First-principles data

Within HSE06, Tc on the Si site (Tc_{Si}) in β-Si₃N₄ (space group P6₃/m) (spin-polarized, total moment 2 μB at charge state -5 and 1 μB at charge state -6) (remark: an unsure charge correction) is found to have a charge-state transition level (−5/−6) referenced to the VBM of 5.57 eV and a charge-state transition level (−5/−6) under the CBM of 0.20 eV.
Within HISS, an interstitial N atom (Nᵢ) in corundum (Al₂O₃) (spin-polarized, total moment 1 μB at charge state 0 and 0 μB at charge state -1, not the lowest-energy structure but a metastable one at charge state -1) (remark: this method missed its lab check) is found to have a charge-state transition level (0/−1) referenced to the VBM of 4.53 eV and a charge-state transition level (0/−1) under the CBM of 4.92 eV.
Within r2SCAN, the Te–vacancy complex (Te_{As}–V_{As}) in ZB GaAs (spin-polarized, total moment 1 μB at charge state +1 and 0 μB at charge state 0) (remark: one charge is never the lowest (negative U); this method missed its lab check) is found to have a charge-state transition level (+1/0) referenced to the VBM of 0.19 eV and a charge-state transition level (+1/0) under the CBM of 0.77 eV.
Within HSE06, the B–Hf complex (B_{Al}–Hf_{Al}) in w-AlN (lowest-energy configuration for each charge state) (remark: the spin is unsure; not checked against measurements) is found to have a charge-state transition level (0/−1) referenced to the VBM of 5.07 eV, a pressure coefficient of the (0/-1) transition level relative to the valence band maximum of 44 meV/GPa and a pressure coefficient of the (0/-1) transition level relative to the conduction band, as depth below the CBM of 0 meV/GPa.
Within HSE06, the Ga–vacancy complex (Ga_{Zn}–V_{In}) in InGaZnO₄ (space group P2/m) (ordered-cation cell, In site, coordination number 6 (O), d_avg = 2.19 Å, M = 2 μB (q = 0), M = 1 μB (q = -1)) (remark: one charge is never the lowest (negative U); the same atoms are lower as another defect) is found to have a charge-state transition level (0/−1) referenced to the VBM of 0.76 eV and a charge-state transition level (0/−1) under the CBM of 2.26 eV.
interstitial Ge in amorphous ZrO₂ (average of the lowest-energy sites of the cells) was studied in r2SCAN (remark: not checked against measurements; a learned potential made the glass), where its charge-state transition level (+4/+2) referenced to the VBM equals 2.28 eV.
An interstitial Au atom (Auᵢ) in α-BeO was studied in HSE06 (remark: a lower state may be missing; spin-orbit coupling matters here, and is left out; the carriers may be the host's own; less sure for a partly filled d or f shell; a charge may not be stable; the host's gap may be too narrow; this method missed its lab check), where its charge-state transition level (+4/+3) referenced to the VBM equals 0.03 eV, its charge-state transition level (+4/+3) under the CBM equals 9.54 eV, its charge-state transition level (+1/0) referenced to the VBM equals 5.88 eV, its charge-state transition level (+1/0) under the CBM equals 3.68 eV, its charge-state transition level (0/−1) referenced to the VBM equals 5.89 eV and its charge-state transition level (0/−1) under the CBM equals 3.68 eV.
The Pt–C complex (Pt_{Si}–Cᵢ) in Si-I (spin-polarized, total moment 1 μB at charge state +1 and 0 μB at charge state 0, not the lowest-energy structure but a metastable one at charge state +1) was studied in r2SCAN (remark: the same atoms are lower as another defect; the spin is unsure; this method missed its lab check), where its charge-state transition level (+1/0) referenced to the VBM equals 0.02 eV and its charge-state transition level (+1/0) under the CBM equals 0.76 eV.
an additional Zn atom in BPSG containing three B and two P atoms for every 14 Si atoms (average of the lowest-energy sites of the cells) was studied in HSE06 on r2SCAN geometries (remark: not checked against measurements; the glass is a bond-switching model), where its charge-state transition level (+2/+1) referenced to the VBM equals 3.38 eV and its charge-state transition level (+1/0) referenced to the VBM equals 3.57 eV.
Co on the Si site (Co_{Si}) in 3C-SiC (spin-polarized, total moment 0 μB at charge state +1 and 1 μB at charge state 0) was studied in DD-r2SCAN, where its charge-state transition level (+1/0) referenced to the VBM equals 1.09 eV and its charge-state transition level (+1/0) under the CBM equals 1.51 eV.
Within r2SCAN+rVV10 on r2SCAN geometries, interstitial Ti in amorphous HfO₂ (average of the lowest-energy sites of the cells) (remark: not checked against measurements; a learned potential made the glass) is found to have a charge-state transition level (+4/+3) referenced to the VBM of 2.77 eV.
Au on the Ge site (Au_{Ge}) in rutile GeO₂ (space group P4₂/mnm) (lowest-energy configuration for each charge state) was studied in HSE06 (remark: not checked against measurements), where its charge-state transition level (+1/0) referenced to the VBM equals 1.94 eV, its pressure coefficient of the (+1/0) transition level relative to the valence band maximum equals 27 meV/GPa and its pressure coefficient of the (+1/0) transition level relative to the conduction band, as depth below the CBM equals 26 meV/GPa.
Interstitial K in FeSi-type RuSi (space group P213) was studied in r2SCAN with HSE06 band edges (remark: an unsure finite-size correction; the carriers may be the host's own; a lower state may be missing; the guest may have taken a host atom's site; spin-orbit coupling matters here, and is left out; this method missed its lab check), where its charge-state transition level (+1/0) referenced to the VBM equals 0.41 eV and its charge-state transition level (+1/0) under the CBM equals 0.33 eV.
B on the Mg site (B_{Mg}) in ordered Mg₀.₁₂₅Zn₀.₈₇₅Se (space group F4̄3m) (atomically ordered alloy) was studied in r2SCAN with HSE06 band edges + a hydrogenic model with r2SCAN's band mass (remark: the host's gap may be too narrow; this method missed its lab check), where its charge-state transition level (+1/0) referenced to the VBM equals 2.47 eV and its charge-state transition level (+1/0) under the CBM equals 0.02 eV.
Cu on Ce's site in fluorite CeO2 was studied in HSE06 (remark: less sure for a partly filled d or f shell; r2SCAN misplaces the host's 4f levels; a lower state may be missing; the host's gap may be too narrow; this method missed its lab check), where its charge-state transition level (−1/−2) referenced to the VBM equals 1.77 eV and its charge-state transition level (−1/−2) under the CBM equals 1.86 eV.
Within HSE06, free-standing 1T-ZrS₂ monolayer with Si at the S site (remark: one charge is never the lowest in HSE06 (negative U); a charge is only barely stable; such values missed their lab check) is found to have a charge-state transition level (−1/−2) referenced to the VBM of 1.94 eV, a charge-state transition level (−1/−2) under the CBM of 0.11 eV and a (-1/-2) transition level referenced to vacuum of -5.17 eV.
Within r2SCAN with HSE06 band edges + a polaron self-interaction correction, Ca on the Al site (Ca_{Al}) in YAG (Y₃Al₅O₁₂) (space group Ia3̄d) (Wyckoff 16a site, 6-fold coordinated by O, mean neighbour distance 1.92 Å) (remark: a charge may not be stable; the host's gap may be too narrow; the carriers probably lie mostly on the host's atoms; this method missed its lab check) is found to have a charge-state transition level (0/−1) referenced to the VBM of 1.21 eV and a charge-state transition level (0/−1) under the CBM of 5.04 eV.
Within HSE06, Mn on the Mo site (Mn_{Mo}) in 3R-MoS₂ (space group R3m) (remark: less sure for a partly filled d or f shell; a charge may not be stable; this method missed its lab check) is found to have a charge-state transition level (−1/−2) referenced to the VBM of 1.08 eV and a charge-state transition level (−1/−2) under the CBM of 0.22 eV.
Within HISS, Sn on the Hf site (Sn_{Hf}) in HfSiO₄ (space group I4₁/amd) (spin-polarized, total moment 1 μB at charge state -1 and 0 μB at charge state -2) (remark: one charge is never the lowest (negative U); this method missed its lab check) is found to have a charge-state transition level (−1/−2) referenced to the VBM of 5.79 eV and a charge-state transition level (−1/−2) under the CBM of 2.42 eV.
Within r2SCAN+rVV10, freestanding 1T-SnSe₂ monolayer with one K adatom (remark: a shallow level, mostly set by the cell's size; depends on the cell's size; such values missed their lab check) is found to have a charge-state transition level (+1/0) referenced to the VBM of 0.80 eV, a charge-state transition level (+1/0) under the CBM of 0.30 eV and a (+1/0) transition level referenced to vacuum of -5.53 eV.
Within G0W0 from r2SCAN + r2SCAN+rVV10 relaxation energies, vanadium on the Hf site in CdI2-type HfS₂ (remark: less sure for a partly filled d or f shell; a doubtful quasiparticle; not converged with the cell's size; not checked against measurements) is found to have a charge-state transition level (+1/0) referenced to the VBM of 0.47 eV.
The Nb–Sn complex (Nb_{Hf}–Sn_{Hf}) in monoclinic HfO₂ (lowest-energy configuration for each charge state) was studied in DD-r2SCAN (remark: its two charges lie on unlike sites or axes; not checked against measurements), where its charge-state transition level (0/−2) referenced to the VBM equals 5.15 eV, its pressure coefficient of the (0/-2) transition level relative to the valence band maximum equals 49 meV/GPa and its pressure coefficient of the (0/-2) transition level relative to the conduction band, as depth below the CBM equals -42 meV/GPa.
W on the Al site (W_{Al}) in luzonite Ga₀.₇₅Al₀.₂₅As (space group P4̄3m) (atomically ordered alloy) was studied in G0W0 from r2SCAN + r2SCAN relaxation energies (remark: spin-orbit coupling matters here, and is left out; less sure for a partly filled d or f shell; not converged with the cell's size; not checked against measurements), where its charge-state transition level (0/−1) referenced to the VBM equals 1.50 eV.
interstitial Ge in amorphous AlN (average of the lowest-energy sites of the cells) was studied in DD-PBE0 on r2SCAN geometries (remark: not checked against measurements; a learned potential made the glass), where its charge-state transition level (+2/0) referenced to the VBM equals 2.21 eV.
Within DD-PBE0 on r2SCAN geometries, an extra Ni atom in amorphous Hf2Si2O5N2 (mean over cells' lowest sites) (remark: not checked against measurements; a learned potential made the glass; charge or spin leaves the guest in some cells) is found to have a charge-state transition level (+3/+2) referenced to the VBM of 0.56 eV.
Within HISS, the S–Zr complex (S_{O}–Zr_{Si}) in α-quartz SiO₂ (spin-polarized, total moment 1 μB at charge state +3 and 0 μB at charge state +2, not the lowest-energy structure but a metastable one at charge state +2) (remark: it has rearranged away from the named sites; an unsure charge correction; this method missed its lab check) is found to have a charge-state transition level (+3/+2) referenced to the VBM of 1.75 eV and a charge-state transition level (+3/+2) under the CBM of 7.22 eV.
Within DD-r2SCAN, Sn on Zn's site next to interstitial H in wurtzite ZnO (space group P63mc) (net spin 1 μB at charge +2 and 0 μB at charge +1) (remark: one charge is never the lowest (negative U); the pair isn't bound at some charges) is found to have a charge-state transition level (+2/+1) referenced to the VBM of 1.36 eV and a charge-state transition level (+2/+1) under the CBM of 1.99 eV.
Al on the Y site (Al_{Y}) in cubic Y₂O₃ (space group Ia3̄) (Y site with O coordination number 6 and average bond distance 2.28 Å, supercell moment 1 μB for charge +1, 0 μB for charge 0) was studied in DD-r2SCAN, where its charge-state transition level (+1/0) referenced to the VBM equals 1.63 eV and its charge-state transition level (+1/0) under the CBM equals 5.18 eV.
A substitutional Co atom (Co_{C}) in cubic diamond (C) (spin-polarized, total moment 2 μB at charge state -1 and 3 μB at charge state -2) was studied in DD-r2SCAN, where its charge-state transition level (−1/−2) referenced to the VBM equals 4.60 eV and its charge-state transition level (−1/−2) under the CBM equals 0.98 eV.
N on O's site in rhombohedral YOF (space group R-3m) was studied in r2SCAN with HSE06 band edges (remark: the host's gap may be too narrow; this method missed its lab check), where its charge-state transition level (0/−1) referenced to the VBM equals 2.50 eV and its charge-state transition level (0/−1) under the CBM equals 4.13 eV.
Within DD-RSH-CAM, Ta on the In site (Ta_{In}) in ordered In₀.₂₅Al₀.₇₅P (space group P4̄3m) (atomically ordered alloy) (remark: spin-orbit coupling matters here, and is left out; less sure for a partly filled d or f shell; a charge may not be stable) is found to have a charge-state transition level (0/−1) referenced to the VBM of 2.54 eV and a charge-state transition level (0/−1) under the CBM of 0.01 eV.
Within r2SCAN with HSE06 band edges + a hydrogenic model with r2SCAN's band mass, F on O's site in MgZnO2 (space group Pmc21) (an ordered alloy, on the 2a site with 2 Mg + 2 Zn neighbours at a mean 1.98 Å) (remark: the host's gap may be too narrow; this method missed its lab check) is found to have a charge-state transition level (+1/0) referenced to the VBM of 3.78 eV and a charge-state transition level (+1/0) under the CBM of 0.08 eV.